Simulation summary

CsNdO2 (P63/mmc) | r2SCAN (remark: 4f moments left out) | total magnetic moment per atom 0.0 Bohr magnetons per atom